Computed values

[r2SCAN+rVV10] amorphous P₁₀Te₉₀ (at.%) (remark: a learned potential made the glass): density = 5.58 g/cm³
[r2SCAN+rVV10] amorphous 47.1Ta₂O₅·52.9HfO₂ (remark: a learned potential made the glass): density = 7.814 g/cm³, Young's modulus = 97.637 GPa, mean coordination of the cations = 5.766, mean bond length = 2.007 Å, formation energy = -3.235 eV/atom
[r2SCAN+rVV10] amorphous Ge₃₆Sb₁₆Te₃₁Se₁₇ (remark: a learned potential made the glass): density = 5.41 g/cm³
[r2SCAN+rVV10] amorphous Ga₁₃Si₇Sb₅₀S₃₀ (remark: a learned potential made the glass; the alloy has partly unmixed): density = 4.78 g/cm³
[a learned potential] amorphous Ge₂₆Sb₆Se₆₈: density = 4.115 g/cm³, number density = 31.018 atoms/nm³
[r2SCAN] amorphous Fe₇₈Nb₉P₁₃ (remark: a learned potential made the glass; some cells are partly ordered): density = 7.44 g/cm³
[r2SCAN+rVV10] amorphous 71SiO₂·29ZnO (remark: a learned potential made the glass): density = 2.865 g/cm³, Young's modulus = 63.618 GPa, mean coordination of the cations = 3.964, mean bond length = 1.721 Å, formation energy = -2.629 eV/atom
[r2SCAN+rVV10] amorphous (SnO₂)₀.₆₉₃(In₂O₃)₀.₃₀₇ (remark: a learned potential made the glass): density = 6.72 g/cm³
[r2SCAN] amorphous W64Fe18P11N7 (remark: a learned potential made the glass; some cells are partly ordered): density = 15.3 g/cm³
[r2SCAN+rVV10] amorphous 55HfO₂·18.7Nb₂O₅·20ZrO₂·6.2Ta₂O₅ (remark: a learned potential made the glass): density = 7.090 g/cm³, Young's modulus = 123.063 GPa, mean coordination of the cations = 6.208, mean bond length = 2.061 Å, formation energy = -3.362 eV/atom
[r2SCAN+rVV10] amorphous 57.8HfO₂·35.3SiO₂·7Al₂O₃ (remark: a learned potential made the glass): density = 5.975 g/cm³, Young's modulus = 103.064 GPa, mean coordination of the cations = 5.145, mean bond length = 1.944 Å, formation energy = -3.362 eV/atom
[r2SCAN+rVV10] amorphous Ge₂₅Si₇Sb₂₀Te₄₈ (remark: a learned potential made the glass): density = 5.39 g/cm³
[r2SCAN+rVV10] amorphous Hf57La43 oxide (remark: a learned potential made the glass): density = 7.98 g/cm³
[r2SCAN+rVV10] amorphous Ge₁₅Sb₈Te₇₇ (remark: a learned potential made the glass): density = 5.656 g/cm³, Young's modulus = 21.052 GPa, mean coordination = 2.528, mean bond length = 2.781 Å, formation energy = 0.066 eV/atom
[r2SCAN+rVV10] amorphous Ge₂₁Te₃₉Se₄₀ (remark: a learned potential made the glass): density = 4.875 g/cm³, Young's modulus = 16.729 GPa, mean coordination = 2.463, mean bond length = 2.528 Å, formation energy = -0.060 eV/atom
[r2SCAN+rVV10] amorphous (Ta₂O₅)₀.₈₆(Nb₂O₅)₀.₁₄ (remark: a learned potential made the glass): density = 7.03 g/cm³